First-principles data

Task: estimate the r2SCAN result for an O vacancy near the interface of amorphous HfO2 on amorphous In3GaZn2O8 (0.0 Å into the amorphous HfO2 from interface 2, total charge +2, reaction: H in the O vacancy + H on a nearby anion → the vacancy + H2) (remark: one path at one site in one model; the reactants have a lower arrangement; not checked against measurements).
Answer: E_TS − E_IS 0.30 eV and reaction energy, ΔE 0.14 eV

Q: What does PBE0-D3(BJ)//ωB97X-D3(BJ) give for the gas-phase dissociation HfH(NMe2) → Hf(NMe2) + H (remark: not checked against measurements; the spin-orbit correction may lower a closed shell slightly too much)?
A: The D_0 is 2.85 eV.

Q: What does rev-vdW-DF2 on r2SCAN+rVV10 geometries give for the reaction Al-O + H2O → Al-OH + H-O of one molecule with one Al-O bond in amorphous Al3O3N (at one 1.74 Å bond picked for a low transition state, with the attacked Al bonded to 3 O and 1 N, and the leaving O to 3 Al at angles of 117° and 126° to the bond) (remark: barely checked against measurements; a learned potential made the glass; other bonds change too; probably about 0.2 eV too low, to judge by coupled cluster on molecules; the search is unsure in glasses with a metal; includes the molecule's move from another atom, where it may react more easily; the attacked bond doesn't fully break)?
A: The reaction barrier measured from the molecule's most stable state beside the bond is 0.71 eV.

Q: What does HSE06 ΔSCF give for an O atom (bonded to 2 Si at 1.61 to 1.62 Å with an angle of 130°; 4.1 Å into the amorphous SiO2 from the interface) in a stack of SiO2 on 4H-SiC(11-20) (remark: atoms' shifts narrowly missed their lab check; one small model of the interface)?
A: The ΔE_B(O 1s) referenced to the average line position inside the a-SiO2 layer is -0.15 eV.